formula	space group	method	remark	mixing energy relative to Ge3N4 and Si3N4 in the P63/m structure [meV atom⁻¹]
SiGe2N4	P2_1/m, monoclinic	SCAN	doubtful: it includes the strain energy of another functional's geometry	8.747